4H-silicon carbide (P6₃mc), calcium substituting for silicon, 4H host, nearly Cs-symmetric S = 1/2 center at the silicon k site, net charge -1
functional: PBEsol on HSE06 geometries
net unpaired spin on all carbon atoms combined: 0.87 electrons
net unpaired spin on all calcium atoms combined: 0.07 electrons
net unpaired spin on all silicon atoms combined: 0.06 electrons